- Ca2BN2F (Pnma, no. 62), (001) slab, film 14.9 angstroms in thickness: WC electron affinity 1.9 eV